- KBiS2 (potassium bismuth sulfide) (P-3m1): PBEsol E_f -0.81 eV/atom
- YTlSSe (P63mc): PBEsol E_f -1.44 eV/atom
- SrTe (strontium telluride) (P63/mmc): optPBE-vdW (remark: doubtful: it includes the strain energy of another functional's geometry) E_f -1.78 eV/atom
- YAuSi (Pnma): PBEsol E_f -0.89 eV/atom